Calculated properties

- NiGa2S4 (nickel gallium sulfide) (P-3m1), (0001) surface plane: r2SCAN+rVV10 surface energy σ 0.13 J/m^2
- InGa2AlO6 (indium gallium aluminum oxide) (C2/m), (100) surface plane: GGA-PBEsol surface energy σ 0.58 J/m^2
- CaGd3Y4N8 (I4/mmm), (001) surface: r²SCAN surface energy σ 1.03 J/m^2
- Fe3Co2B3 (iron cobalt boride) (I-42m), (105) surface plane: r²SCAN surface energy σ 2.58 J/m^2
- LuAG (Al5Lu3O12), (110) surface plane: r²SCAN surface energy σ 2.40 J/m^2
- BiLaO2Te (I4mm), (103) surface plane: r2SCAN+rVV10 surface energy σ 0.78 J/m^2
- CoAl3 intermetallic (C2/m), (001) surface plane, no spin: r²SCAN surface energy σ 1.72 J/m^2
- ScTlTeO6 (P321), (11-20) surface plane: r²SCAN surface energy σ 1.16 J/m^2